O/TiN(111) (1 ML in bulk-continuation N sites, 1/3 of the O present as OH), surface O atom (bonded to 3 Ti, and to Al of the adsorbate; 0.1 Å above the adsorbate-free surface's top heavy atom) beside intact adsorbed AlMe2Cl, adsorption density 1.08 nm⁻²
functional: r²SCAN+rVV10
remark: an idealized termination
internuclear distance of the oxygen-titanium bond: 2.09 Å
distance from surface O to the bonded Al atom of the adsorbate: 1.87 Å